formula & system & method & remark & reaction energy per molecule relative to the uncoated surface and gas-phase molecules (negative = favorable) [eV] & energy change per unit area on reaction of the gas with the uncoated surface (negative if energy is released) [eV/nm²] & work function of the bare surface [eV] \\
\hline
clean Mo(110) & ordered monolayer of the amine C10H6F17N (R-NH2 → RNH2*, R = 1H,1H,2H,2H-perfluorodecyl), 3.58 molecules per nm², 1 per cell & rev-vdW-DF2 & not checked against measurements & -1.74 & -6.2 & 4.86 \\